{"formula": "monoclinic HfZr₂Ti₂N₅", "sg": "C2/m", "case": "+2% biaxial strain in the (001) plane", "xc": "PBE", "mean density of states in a window of roughly ±0.2 eV centred on EF [states/eV per atom]": 0.416, "energy relative to the unstrained structure [meV per atom]": 13.51, "average in-plane stress (tensile positive) [GPa]": 9.547}
{"formula": "tetragonal MnPtNi₆", "sg": "P4/mmm", "xc": "LDA", "mean density of states in a window of roughly ±0.2 eV centred on EF [states/eV per atom]": 1.698, "spin polarisation of the electronic states near the Fermi level [%]": -31.95, "largest on-site spin moment [Bohr magnetons]": 3.008}